First-principles data

Within HSE06 hybrid DFT, a neutral S vacancy (VS) (next to 3 Sb) in rhombohedral CrSb3S8 in R-3m, no. 166 (24 atoms per supercell) is found to have a N(E) within ~0.4 eV of E_F of 0.227 states/eV per atom, an electron spin polarization in an energy window around E_F of 9.17 %, a net spin magnetisation per cell of 3.017 Bohr magnetons and a largest local magnetic moment (spin contribution) of 2.780 Bohr magnetons. Hf substituting for Ta (15-fold site) in Ta3GaC in Cmcm (1 in 18) was studied in DFT (PBEsol), where its N(E) within ~0.4 eV of E_F equals 0.386 states/eV per atom. Within DFT (PBEsol), rhombohedral CoMn2Fe6 in R-3, no. 148 (remark: doubtful) is found to have a N(E) within ~0.4 eV of E_F of 1.119 states/eV per atom and an electron spin polarization in an energy window around E_F of 30.11 %. Within r2SCAN meta-GGA, a neutral Ti vacancy in TiAlN in I-4m2 (30-atom cell) (remark: doubtful: the average over energy may be far from the value at the Fermi level itself, and can even change the other way) is found to have a N(E) within ~0.4 eV of E_F of 0.478 states/eV per atom. tetragonal V5S4 in I4/m, no. 87 was studied in DFT-LDA, where its N(E) within ~0.4 eV of E_F equals 0.654 states/eV per atom. Within HSE06 hybrid DFT, a substitutional Ca impurity at the Mg site (CaMg) in tetragonal In2Zr9Mg in P4/mmm, no. 123 (1 in every 4 substituted) is found to have a N(E) within ~0.4 eV of E_F of 0.756 states/eV per atom. A neutral Si vacancy (VSi) in tetragonal Au6CaSi2 in P4/mmm, no. 123 (36 atoms per supercell) was studied in DFT (PBEsol), where its N(E) within ~0.4 eV of E_F equals 0.327 states/eV per atom. Within HSE06 hybrid DFT, hexagonal Zr4C2TeSe in P-6m2, no. 187 is found to have a N(E) within ~0.4 eV of E_F of 0.193 states/eV per atom. A substitutional As impurity at the Se site (AsSe) (site 1 of 7) in triclinic Mo3TaSe7Te in P1, no. 1 (1 in every 14 substituted) was studied in HSE06+D3(BJ), where its N(E) within ~0.4 eV of E_F equals 0.324 states/eV per atom. Within HSE06 hybrid DFT, a neutral S vacancy (VS) (site 2 of 4) in monoclinic MnS2 in Pm, no. 6 (24 atoms per supercell) is found to have a N(E) within ~0.4 eV of E_F of 0.121 states/eV per atom. Within r²SCAN+D3(BJ), a substitutional Al impurity at the Sn site (AlSn) in trigonal SnHfTe4 in P3m1, no. 156 (1 in every 4 substituted) is found to have a N(E) within ~0.4 eV of E_F of 0.314 states/eV per atom. Within GAM, a substitutional Zr impurity at the Ti site (ZrTi) (site 2 of 2) in tetragonal Al5MoTi2 in P4/mmm, no. 123 (1 in every 8 substituted) is found to have a N(E) within ~0.4 eV of E_F of 0.739 states/eV per atom. A neutral Zr antisite on the Sc site (ZrSc) in tetragonal ZrScMg in P4/nmm, no. 129 (24 atoms per supercell) was studied in DFT-LDA, where its N(E) within ~0.4 eV of E_F equals 0.999 states/eV per atom. Pb substituting for Ge (6-fold site) in EuCoGe3 in I4mm (1 in 15) was studied in r2SCAN meta-GGA, where its N(E) within ~0.4 eV of E_F equals 1.214 states/eV per atom, its electron spin polarization in an energy window around E_F equals 68.20 %, its net spin magnetisation per cell equals 33.69 Bohr magnetons and its largest local magnetic moment (spin contribution) equals 6.768 Bohr magnetons. A substitutional Y impurity at the Sr site (YSr) in tetragonal ZnSrSb2 in P4/nmm, no. 129 (1 in every 8 substituted) was studied in DFT (PBEsol) (remark: doubtful), where its N(E) within ~0.4 eV of E_F equals 0.185 states/eV per atom. Within HSE06 hybrid DFT, a neutral Zn vacancy (VZn) in tetragonal InZn2Pt9 in P4/mmm, no. 123 (24 atoms per supercell) is found to have a N(E) within ~0.4 eV of E_F of 0.619 states/eV per atom. Within optB88-vdW, a neutral Al vacancy (VAl) (next to 8 Al, 2 Mo and 2 W) in orthorhombic Al9MoWTi in Fmm2, no. 42 (36 atoms per supercell) is found to have a N(E) within ~0.4 eV of E_F of 0.270 states/eV per atom. A neutral Zr vacancy (VZr) (next to 4 C and 2 N) in orthorhombic NbZrCN in Pmm2, no. 25 (32 atoms per supercell) was studied in HSE12s, where its N(E) within ~0.4 eV of E_F equals 0.240 states/eV per atom. Within HISS, a substitutional As impurity at the N site (AsN) in hexagonal SnTi4SiN2 in P-6m2, no. 187 (1 in every 8 substituted) is found to have a N(E) within ~0.4 eV of E_F of 0.428 states/eV per atom. Ag2Cu in P-3m1 was studied in HSE06 hybrid DFT, where its N(E) within ~0.4 eV of E_F equals 0.229 states/eV per atom. A neutral La vacancy (VLa) (12-fold site) in monoclinic Ga2Ni3La2 in P21/m, no. 11 (28 atoms per supercell) was studied in DFT (PBEsol), where its N(E) within ~0.4 eV of E_F equals 0.654 states/eV per atom. Within LDA (VWN), N substituting for O in a sheet of SnO (25% N) is found to have a N(E) within ~0.4 eV of E_F of 0.439 states/eV per atom. Within HSE06 hybrid DFT, a substitutional In impurity at the Ca site (InCa) in orthorhombic Cu2CaO3 in Pmmn, no. 59 (1 in every 8 substituted) is found to have a N(E) within ~0.4 eV of E_F of 0.216 states/eV per atom. Within SG4, a neutral Mo vacancy (VMo) (site 4 of 5) in tetragonal Mo5WTa in I4mm, no. 107 (35 atoms per supercell) is found to have a N(E) within ~0.4 eV of E_F of 0.597 states/eV per atom. N substituting for O in Y4O in Pm-3m (1 in 8) was studied in HSE06 hybrid DFT, where its N(E) within ~0.4 eV of E_F equals 1.058 states/eV per atom. monoclinic Zn23MgY2 in Cm, no. 8 was studied in DFT (PBEsol), where its N(E) within ~0.4 eV of E_F equals 0.227 states/eV per atom. Within DFT (PBEsol), a neutral In-on-Hf antisite in HfIr2In in I4/mmm (32-atom cell) is found to have a N(E) within ~0.4 eV of E_F of 0.257 states/eV per atom. tetragonal In8IrO8 in I4/mmm, no. 139 was studied in DFT (PBEsol), where its N(E) within ~0.4 eV of E_F equals 0.329 states/eV per atom, its electron spin polarization in an energy window around E_F equals -3.22 % and its largest local magnetic moment (spin contribution) equals 0.021 Bohr magnetons. MgHfPt14 in P4/mmm was studied in DFT (PBEsol), where its N(E) within ~0.4 eV of E_F equals 1.077 states/eV per atom. Within DFT (PBEsol), a neutral Au vacancy (VAu) (site 3 of 3) in tetragonal Au4MgSr2Ge3 in P-4m2, no. 115 (30 atoms per supercell) is found to have a N(E) within ~0.4 eV of E_F of 0.430 states/eV per atom. monoclinic Mo2TaHfZr4C8 in C2/m, no. 12 was studied in DFT (PBEsol), where its N(E) within ~0.4 eV of E_F equals 0.336 states/eV per atom and its mixing energy relative to Zr2TaMoC4 and Zr2HfMoC4 in the P2/m structure equals -0.785 meV per atom. orthorhombic In4Zn3AgBa2 in C222, no. 21 was studied in DFT (PBEsol), where its N(E) within ~0.4 eV of E_F equals 0.532 states/eV per atom.